{"compound": "Zn3Ge3P3SbAs2", "space_group": "Cm", "method": "HSE06", "enthalpy of mixing ΔH_mix from the R3m end members ZnGePAs and ZnGePSb [meV per atom]": 0.145}
{"compound": "intermetallic HfZrTa4", "space_group": "F-43m", "method": "LDA", "remark": "doubtful: it includes the strain energy of another functional's geometry", "ΔE_f [eV per atom]": 0.11}
{"compound": "1T-MoTe2", "system": "cell parameters taken from VTe2", "method": "LDA", "near-Fermi-level density of states (DOS, window half-width ≈ 0.2 eV) [states/eV per atom]": 0.447, "average Fermi velocity [10⁵ m/s]": 3.797}
{"compound": "lithium chromium oxide LiCrO2", "space_group": "Cmcm", "method": "HSE06", "calculated bandgap [eV]": 4.79}
{"compound": "Sc4Sb3As", "space_group": "Pm-3m", "method": "LDA", "calculated bandgap [eV]": 0.00}
{"compound": "titanium zirconium tantalum selenide TiZrTaSe6", "space_group": "P3m1", "method": "r2SCAN+rVV10", "remark": "without LO-TO splitting", "highest phonon wavenumber at q = 0 (without LO–TO splitting) [cm^-1]": 303}
{"compound": "Al3B2NAs4", "space_group": "R3m", "method": "r2SCAN+SOC", "remark": "doubtful: it includes the strain energy of another functional's geometry", "ΔE_f [eV per atom]": -0.27}
{"compound": "PbCdSn2Te2Se2", "space_group": "Pmmm", "method": "optB88-vdW", "calculated bandgap [eV]": 0.00}
{"compound": "InGeSbSe4", "space_group": "R3m", "system": "shear strain of +6.75% between the [11-20] and [0001] directions", "method": "rVV10", "E_strain [meV per atom]": 5.827, "shear stress σ_s [GPa]": 1.035}
{"compound": "In4Sb3Se", "space_group": "Pmm2", "method": "SevenNet-l3i5 (machine-learned potential)", "atomic volume [Å³ per atom]": 28.9}
{"compound": "Cu2HgGeTe2SSe", "space_group": "Cm", "method": "HSE06", "remark": "doubtful", "calculated direct band gap [eV]": 0.513}
{"compound": "intermetallic MgPt2In", "space_group": "P4/mmm", "method": "PBEsol", "near-Fermi-level density of states (DOS, window half-width ≈ 0.2 eV) [states/eV per atom]": 0.236, "average Fermi velocity [10⁵ m/s]": 10.55, "G_VRH [GPa]": 62.09, "Young's modulus (Voigt–Reuss–Hill average) [GPa]": 164.6, "c11 [GPa]": 217.2, "c12 [GPa]": 113.9}